{"compound": "alpha-Al2O3", "space_group": "R-3c", "system": "C on Al's site next to Zr on Al's site", "method": "HSE06", "total magnetic moment in charge state +2 [μ_B]": 0}
{"compound": "CaMgSi", "space_group": "Pnma, No. 62", "system": "P on the Si site (PSi)", "method": "r²SCAN with HSE06 band edges", "(+1/0) level relative to the valence band maximum [eV]": 0.28, "(+1/0) level's depth below the conduction band minimum [eV]": 0.01}
{"compound": "Sr₂Ta₂O₇ (010)", "space_group": "Cmc2₁, No. 36", "system": "terminated by Sr over O", "method": "r²SCAN", "Δz of surface Sr (positive away from the slab center) [Å]": -0.65}
{"compound": "LaInS₃", "space_group": "Pnma, No. 62", "system": "H interstitial (Hᵢ), growth conditions giving the lowest defect formation energy", "method": "r²SCAN with HSE06 band edges", "ΔH_f (E_F = E_VBM + E_g/2) [eV]": 1.00}
{"compound": "Ti₅Sn₃ (101̄2)", "space_group": "P6₃/mcm, No. 193", "system": "terminated by Sn over Ti", "method": "r²SCAN", "Δz of surface Sn (positive away from the slab center) [Å]": 0.11}
{"compound": "MgSeO₃", "space_group": "Pnma, No. 62", "system": "Li on the Mg site (LiMg)", "method": "r²SCAN with HSE06 band edges", "remark": "further charges may be stable", "number of unpaired spins in charge state 0": 1, "number of unpaired spins in charge state -1": 0.00}
{"compound": "Pr₂Co₂I (101̄0)", "space_group": "P6₃/mmc, No. 194", "system": "terminated by Co₂I over 4 Pr", "method": "r²SCAN+rVV10", "mean in-plane tensile surface stress [N/m]": 0.3}
{"compound": "CaGa2S4", "space_group": "Fddd", "system": "Ga on S's site, site 32h at 0.0 0.34 0.5", "method": "HSE06", "remark": "further charges may be stable", "(+3/+1) level relative to the valence band maximum [eV]": 1.31, "(+3/+1) level's depth below the conduction band minimum [eV]": 2.64, "(+1/−1) level relative to the valence band maximum [eV]": 2.60, "(+1/−1) level's depth below the conduction band minimum [eV]": 1.35, "(−1/−2) level relative to the valence band maximum [eV]": 3.04, "(−1/−2) level's depth below the conduction band minimum [eV]": 0.91}
{"compound": "Co₂Fe₀.₅Mn₀.₅Al", "space_group": "Fm3̄m, No. 225", "system": "random alloy", "method": "r²SCAN", "ΔH_f [eV per atom]": -0.38}
{"compound": "Ti₅Ge₀.₇₅Ga₂.₂₅", "space_group": "P6₃/mcm, No. 193", "system": "random alloy", "method": "r²SCAN", "ΔH_f [eV per atom]": -0.56}
{"compound": "YAM (Y₄Al₂O₉)", "system": "Al self-interstitial (Alᵢ)", "method": "r²SCAN with HSE06 band edges", "remark": "further charges may be stable", "number of unpaired spins in charge state +3": 0.00, "number of unpaired spins in charge state +1": 0.00, "number of unpaired spins in charge state 0": 1, "number of unpaired spins in charge state -3": 0.00}
{"compound": "stannite Ag₂CdSnS₄", "system": "vanadium on the Sn site", "method": "r²SCAN+rVV10 with HSE06 band edges", "(+1/0) level relative to the valence band maximum [eV]": 0.58, "(+1/0) level's depth below the conduction band minimum [eV]": 0.73, "(0/−1) level relative to the valence band maximum [eV]": 1.30, "(0/−1) level's depth below the conduction band minimum [eV]": 0.01}
{"compound": "cubic AlAs", "system": "defect pair of O on the As site and a vacant As site (OAs–VAs)", "method": "HSE06", "remark": "the host may rearrange around O_As–v_As(+2); the host may rearrange around O_As–v_As(+1); O_As–v_As can rearrange into a lower defect", "(+2/+1) level relative to the valence band maximum [eV]": 0.75, "(+2/+1) level's depth below the conduction band minimum [eV]": 1.34}
{"compound": "La2Fe2I", "space_group": "P63/mmc", "system": "(10-14) surface, ending in 2 La over Fe2I", "method": "r²SCAN+rVV10", "local moment on the iron atoms nearest the surface [μ_B]": 2.70}
{"compound": "AgInTeSe", "space_group": "Cc, No. 9", "system": "Sr on the Ag site (SrAg), growth conditions giving the lowest defect formation energy", "method": "r²SCAN+rVV10 with HSE06 band edges", "E_form at the VBM (q = +1) [eV]": 1.03, "E_form at the VBM (q = 0) [eV]": 1.94, "E_form at the VBM (q = -1) [eV]": 3.55}
{"compound": "YPdIn", "space_group": "P-62m", "system": "(10-10) surface, ending in YPdIn over In", "method": "r²SCAN", "work function [eV]": 3.79}